Computed values

hexagonal GaN, vacancy–manganese complex (V_Ga–Mn_Ga), charge -2, spin 3/2, about Cs symmetry, nucleus: Ga with 4 N at 1.85 to 1.98 Å, 3.17 Å from the atom with the most spin, mean of 2 alike
functional: PBEsol on HSE06 geometries
remark: may be spin-contaminated
CQ(⁶⁹Ga): -30.4 MHz
spin density integrated over the atom's Voronoi cell: 0.012 electrons

β-Ga2O3 (C2/m), Rh on Ga's site, charge +2, spin 1, on the Ga site with 6 O at a mean 2.00 Å, about Cs symmetry, nucleus: Ga with 6 O at 1.91 to 2.10 Å, 3.12 Å from the atom with the most spin, mean of 2 alike
functional: HSE06
CQ(⁶⁹Ga): 16.2 MHz
EFG asymmetry parameter η: 0.44
spin density integrated over the atom's Voronoi cell: -0.003 electrons
s-projected spin magnetization within the atom's PAW sphere: -0.001 electrons
site-projected net spin of p character (PAW sphere): -0.002 electrons